| crystal | symmetry | method | result |
|---|---|---|---|
| S1 Se3 Zn4 | Pmmm, no. 47 | HSE06 | electronic density of states near the Fermi level (within about 0.2 eV) 0.089 states/eV per atom |
| LaRu2SiAs | I4mm | HSE06 | lowest q = 0 optical phonon frequency ν_opt (minus sign if imaginary) 120.8 cm-1 |